Crystal, Symmetry, Case, Functional, Remark, Result, experiment
LaB6 (lanthanum hexaboride), Pm-3m, -, DFT-PBE, -, DOS within ~0.2 eV of E_F 0.133 states/eV per atom; G_VRH 129.8 GPa; E_Hill 312.1 GPa; elastic stiffness c11 472.4 GPa; elastic stiffness c12 25.55 GPa; elastic stiffness c44 88.79 GPa, "Young's modulus = 478 GPa (CaB6 type), C11 = 474 GPa (single crystal, 200 K, ultrasonic), C12 = 18 GPa (single crystal, 200 K, ultrasonic), C44 = 90.1 GPa (single crystal, 300 K, sound velocity)"
Sn3Au, Pm-3m, -, LDA (VWN), doubtful, DOS within ~0.2 eV of E_F 0.428 states/eV per atom, -
C15 YIr2, Fd-3m, "-1.5% biaxial strain in the (001) plane, other dimensions held", DFT-PBEsol, -, DOS within ~0.2 eV of E_F 0.585 states/eV per atom; E(ε) − E(0) 12.47 meV atom⁻¹; avg. in-plane stress (+ = tension) -7.925 GPa, -
AlB2-type VB2, P6/mmm, -, RPBE, -, DOS within ~0.2 eV of E_F 0.404 states/eV per atom; mean carrier speed at the Fermi energy 4.924 10⁵ m/s, -
WTiSi, P-62m, -, DFT-PBE, -, DOS within ~0.2 eV of E_F 0.875 states/eV per atom, -
RuTiBa2O6, P4/mmm, "-1.5% (001) biaxial strain, out-of-plane dimension fixed", DFT (LDA), -, DOS within ~0.2 eV of E_F 0.367 states/eV per atom, -
Nb4HfN5, Immm, at a pressure of 4 GPa, DFT-PBE, -, DOS within ~0.2 eV of E_F 0.355 states/eV per atom, -
MnCrTe2, P-3m1, -, AM05, -, DOS within ~0.2 eV of E_F 0.645 states/eV per atom; mean carrier speed at the Fermi energy 3.197 10⁵ m/s; spin polarisation of the electronic states near the Fermi level -4.16 %; largest local magnetic moment (spin contribution) 3.599 μ_B, -
Pd3CoSi4, Pm, at a pressure of 8 GPa, DFT-PBE, -, DOS within ~0.2 eV of E_F 0.276 states/eV per atom, -
SnAg3, Fm-3m, -, PW91, -, DOS within ~0.2 eV of E_F 0.221 states/eV per atom; mean carrier speed at the Fermi energy 11.55 10⁵ m/s, -
MoTi4CN4, Imm2, +2.25% axial strain in the [010] direction, DFT-r2SCAN, -, DOS within ~0.2 eV of E_F 0.471 states/eV per atom, -
RuSi (ruthenium monosilicide), Fm-3m, -, DFT-PBEsol, doubtful, DOS within ~0.2 eV of E_F 0.335 states/eV per atom, -
InPt5P, P4/mmm, -, SCAN, -, DOS within ~0.2 eV of E_F 0.201 states/eV per atom, -
CoPtSi, F-43m, -, DFT-PBEsol, -, DOS within ~0.2 eV of E_F 0.507 states/eV per atom; mean carrier speed at the Fermi energy 5.676 10⁵ m/s; G_VRH 79.20 GPa; E_Hill 212.3 GPa; ν (Hill average) 0.340; v_L (polycrystal) 5.316 km s⁻¹, -
MgCu3S4, P4mm, at 12 GPa, DFT-PBE, -, DOS within ~0.2 eV of E_F 0.319 states/eV per atom, -
B2 MgAg, Pm-3m, -, DFT-r2SCAN, -, DOS within ~0.2 eV of E_F 0.275 states/eV per atom; mean carrier speed at the Fermi energy 13.38 10⁵ m/s; G_VRH 31.74 GPa; E_Hill 82.92 GPa; elastic stiffness c11 89.65 GPa; elastic stiffness c12 62.19 GPa, "C11 = 87.2 GPa (beta', single crystal, 77 K), C12 = 56.35 GPa (beta', single crystal, 300 K)"
Ag3Co, P-6m2, (0001)-plane biaxial strain: -1%, DFT-PBE, -, DOS within ~0.2 eV of E_F 0.693 states/eV per atom; mean carrier speed at the Fermi energy 4.655 10⁵ m/s; spin polarisation of the electronic states near the Fermi level -57.40 %; largest local magnetic moment (spin contribution) 1.828 μ_B; avg. in-plane stress (+ = tension) -2.166 GPa, -
γ-titanium monoaluminide, P4/mmm, at a pressure of 6 GPa, DFT-PBE, -, DOS within ~0.2 eV of E_F 0.886 states/eV per atom; mean carrier speed at the Fermi energy 3.735 10⁵ m/s; directionally averaged bare plasma frequency 4.994 eV; ω_p (basal plane) 5.162 eV; c-axis Drude plasma frequency 4.641 eV; directionally averaged resistivity–mean free path product 8.516 10⁻¹⁶ Ω m², -
CrKBr3, Pm-3m, -, DFT-PBEsol, -, DOS within ~0.2 eV of E_F 0.154 states/eV per atom; spin polarisation of the electronic states near the Fermi level 100 %; largest local magnetic moment (spin contribution) 3.647 μ_B, -
TiMoN2, Pmm2, +1% biaxial strain in the (100) plane, DFT (LDA), doubtful, DOS within ~0.2 eV of E_F 0.094 states/eV per atom, -
NiCoGeSi, P21, "-1.5% (010) biaxial strain, out-of-plane dimension fixed", r2SCAN+rVV10, -, DOS within ~0.2 eV of E_F 0.428 states/eV per atom, -
PdPtCo2, Pmmm, -, DFT-PBEsol, -, DOS within ~0.2 eV of E_F 1.162 states/eV per atom; mean carrier speed at the Fermi energy 3.124 10⁵ m/s; spin polarisation of the electronic states near the Fermi level -67.89 %; largest local magnetic moment (spin contribution) 1.836 μ_B, -
SnCuO2, -, "two-dimensional (2D) nanosheet, +1.6% in-plane uniaxial strain perpendicular to the shortest lattice vector", DFT-PBE, doubtful, DOS within ~0.2 eV of E_F 0.245 states/eV per atom, -
WTa4C5, I4/m, +1.5% axial strain in the [001] direction, DFT-PBEsol, -, DOS within ~0.2 eV of E_F 0.357 states/eV per atom, -